First-principles data

According to r²SCAN molecular dynamics, one impact of a neutral 15 eV Ar atom on Cl/Si(100) at a coverage of 10.2 atoms/nm² (starting from the clean p(2×2) buckled-dimer surface) (incident along the normal, aimed at a point 0.1 Å from the highest atom, which is Cl, on a line that passes 0.10 Å from Cl 1.0 Å above the top and 1.68 Å from Si at the top, slab at 0 K) (remark: not checked against measurements; one trajectory, not a mean) has an energy along the normal that the reflected Ar lacks to escape of 0.01 eV and a lateral kinetic energy of the reflected Ar (as it comes clear) of 0.02 eV.